| Compound | Symmetry | System | Functional | Remark | Result |
|---|---|---|---|---|---|
| tetragonal NbVGe₂Sb₂ | P4mm | neutral vanadium on the niobium site, 24-site supercell | DFT (PBEsol) | - | DOS near E_F (about ±0.4 eV) 0.363 states/eV per atom |
| orthorhombic Nb₁₁Mo | Cmmm | - | HSE03 | - | DOS near E_F (about ±0.4 eV) 1.194 states/eV per atom |
| hexagonal YFeCo₃B | P6/mmm | carbon replacing boron (C_B), 1-in-6 replacement | r2SCAN+rVV10 | - | DOS near E_F (about ±0.4 eV) 0.697 states/eV per atom; DOS spin polarization near E_F -46.32 %; total spin moment per cell 31.43 μB; maximum local spin moment 2.949 μB |
| cubic Fe₂Pt | Fd-3m | nickel replacing platinum (Ni_Pt), 1-in-8 replacement | DFT (PBEsol) | - | DOS near E_F (about ±0.4 eV) 0.893 states/eV per atom; DOS spin polarization near E_F -5.22 %; total spin moment per cell 39.34 μB; maximum local spin moment 2.258 μB |
| cubic PdBiSe | P2₁3 | - | DFT (PBEsol) | - | DOS near E_F (about ±0.4 eV) 0.414 states/eV per atom |
| rhombohedral CaYSeS | R3m | neutral selenium vacancy (V_Se), 28-site supercell | DFT (LDA) | - | DOS near E_F (about ±0.4 eV) 0.378 states/eV per atom |
| monoclinic FeRuP₂ | C2 | - | DFT (PBEsol) | - | DOS near E_F (about ±0.4 eV) 0.592 states/eV per atom; Hill-averaged shear modulus G_H 61.39 GPa; E_VRH 168.5 GPa; mixing energy relative to RuP and FeP in the Immm structure 51.03 meV per atom; Voigt-Reuss-Hill Poisson ratio ν_VRH 0.372; longitudinal wave velocity of the polycrystalline aggregate 6.417 km/s |
| orthorhombic Nb₅Ge₃ | Fmmm | beryllium replacing germanium (Be_Ge) (10-fold site), 1-in-12 replacement | DFT (PBEsol) | - | DOS near E_F (about ±0.4 eV) 0.397 states/eV per atom |
| hexagonal BaRh₆Si₄ | P-6m2 | - | DFT (PBEsol) | - | DOS near E_F (about ±0.4 eV) 0.365 states/eV per atom; Hill-averaged shear modulus G_H 87.78 GPa; E_VRH 228.7 GPa; second-order elastic constant C11 299.3 GPa; second-order elastic constant C12 118.1 GPa; second-order elastic constant C13 154.8 GPa |
| rhombohedral MgSc₄Ir₂Cu | R-3m | neutral copper vacancy (V_Cu), 32-site supercell | EV93 | - | DOS near E_F (about ±0.4 eV) 0.695 states/eV per atom |
| orthorhombic AuCu₃ | Pmmm | neutral copper vacancy (V_Cu) (next to 2 Au and 10 Cu), 32-site supercell | DFT (PBEsol) | - | DOS near E_F (about ±0.4 eV) 0.299 states/eV per atom |
| tetragonal Ba₄RhO₆ | I4/mmm | neutral oxygen vacancy (V_O) (next to 6 Ba), 33-site supercell | hybrid DFT (HSE06) | doubtful: the run may have ended in a false, metastable or unconverged electronic or spin state | DOS near E_F (about ±0.4 eV) 0.225 states/eV per atom |
| hexagonal ScNi₂Si | P6₃/mmc | neutral silicon on the nickel site (Si_Ni), 32-site supercell | DFT (PBEsol) | - | DOS near E_F (about ±0.4 eV) 0.463 states/eV per atom |
| Sr2Ni4GaGe | P21/m | - | DFT (PBEsol) | - | DOS near E_F (about ±0.4 eV) 0.490 states/eV per atom |
| rhombohedral BaSr₂Cu₃As₃ | R32 | - | DFT (r2SCAN) | - | DOS near E_F (about ±0.4 eV) 0.195 states/eV per atom; Hill-averaged shear modulus G_H 40.13 GPa; E_VRH 98.87 GPa; mixing energy relative to SrCuAs and BaCuAs in the P-6m2 structure 10.56 meV per atom; Voigt-Reuss-Hill Poisson ratio ν_VRH 0.232; longitudinal wave velocity of the polycrystalline aggregate 4.471 km/s |
| Sc5PtPd2 | Fmmm | - | DFT (PBEsol) | doubtful: it relaxed to a cell whose proportions differ from the given one's by over 8% | DOS near E_F (about ±0.4 eV) 1.155 states/eV per atom |